Computed values

* trigonal NiAgCu2In2 [P3m1], substitutional Au on the Ag site (Au_{Ag}), 1 in 6: SCAN+rVV10 N(E) within ~0.4 eV of E_F 0.331 states/eV per atom
* monoclinic IrInO4 [P21/c], neutral In-on-Ir antisite (In_{Ir}), 24-atom cell: r²SCAN+rVV10 N(E) within ~0.4 eV of E_F 0.495 states/eV per atom
* tetragonal Zr2PdAu3 [P4mm], neutral Zr-on-Au antisite (Zr_{Au}) (next to 5 Au and 5 Zr), 24-atom cell: r²SCAN+SOC N(E) within ~0.4 eV of E_F 0.604 states/eV per atom
* Ag4CuAl3 [P2/m], neutral Al vacancy (next to 8 Ag and 4 Al), 32-atom cell: HSE N(E) within ~0.4 eV of E_F 0.234 states/eV per atom